Calculated properties

Crystal & Theory & Interfacial energy γ [J m-2] \\
\hline
HfH2 on AlP(110) & r2SCAN & 0.88 \\
IrSn on GaN(0001) & r2SCAN & 1.43 \\